DFT (r2SCAN) predicts that Ba3AsI3 in Pm-3m has a magnetic moment of 0.00 μB/atom.

DFT (r2SCAN) predicts that Os₂P₂Sr in No. 139 has a magnetic moment of 0.00 μB/atom.

DFT (r2SCAN) gives TiO₂ (titanium dioxide) in No. 137 a magnetic moment of 0.00 μB/atom.

DFT (r2SCAN) predicts that CaMn₂Sb₂ in No. 99 has a magnetic moment of 0.00 μB/atom.

r²SCAN+U gives B₂F₂FeO₃ in No. 13 (remark: the magnetic order is undecided) a magnetic moment of 0.50 μB/atom.

DFT (r2SCAN) predicts that RbCrS in P4/nmm has a magnetic moment of 0.00 μB/atom.

DFT-PBE predicts that Eu2AlTaO6 in R-3 has a magnetic moment of 1.40 μB/atom.

DFT (r2SCAN) gives NaInCr₂O₈·2H₂O in No. 12 a magnetic moment of 0.00 μB/atom.

r²SCAN+rVV10 gives Ge₂LaTi₂ in No. 139 (remark: the magnetic order is undecided) a magnetic moment of 0.44 μB/atom.

r²SCAN+rVV10 gives S₂SmTl in No. 166 (remark: 4f moments left out) a magnetic moment of 0.00 μB/atom.

r²SCAN+rVV10 gives InSnGeTe in R-3m a magnetic moment of 0.00 μB/atom.

DFT (r2SCAN) predicts that CoPdSb4 in P2/m has a magnetic moment of 0.00 μB/atom.

r²SCAN+rVV10 predicts that MgGeP₂ (magnesium germanium phosphide) in No. 33 has a magnetic moment of 0.00 μB/atom.

r²SCAN+rVV10 gives N₄NbSi₂ in No. 164 a magnetic moment of 0.00 μB/atom.

r²SCAN+rVV10 predicts that CrSbO₄ (chromium antimonate) in No. 109 has a magnetic moment of 0.00 μB/atom.

DFT (r2SCAN) gives BePdSc in No. 62 a magnetic moment of 0.00 μB/atom.

DFT (r2SCAN) predicts that Ga₃La₂Sc in No. 194 has a magnetic moment of 0.00 μB/atom.

r²SCAN+U predicts that Cs2PbNiF6 in Fm-3m has a magnetic moment of 0.00 μB/atom.

DFT-PBE predicts that TiVAlB6 in P-6m2 has a magnetic moment of 0.00 μB/atom.

DFT-PBE predicts that Cl₂S₂Zr in No. 12 has a magnetic moment of 0.00 μB/atom.

DFT-PBEsol gives In(OH)₃ (indium hydroxide) in No. 9 a magnetic moment of 0.00 μB/atom.

HSEsol predicts that Br₄Cs₂I₂Ti in No. 139 has a magnetic moment of 0.00 μB/atom.

DFT (r2SCAN) predicts that Al₂LaTh in No. 11 has a magnetic moment of 0.29 μB/atom.

DFT (r2SCAN) gives CaCdO₂ in No. 141 a magnetic moment of 0.00 μB/atom.